{"compound": "OH-terminated amorphous HfO₂ (6.7 OH nm⁻²)", "system": "reaction [CH3S]* + HfCl4 → Cl* + [CH3S]HfCl3 at a full inhibitor layer of methanethiol (bound by MeSH + OH* → CH3S* + H2O; 3.3 per nm²), less one molecule per cell,, in-plane cell area 1.19 nm²", "method": "rev-vdW-DF2//r2SCAN+rVV10", "remark": "not checked against measurements; in the adsorbed product the ligand only bridges to the surface; one patch of a glass that a learned potential made", "adsorbed-product state energy with respect to the isolated reactants [eV]": -1.23}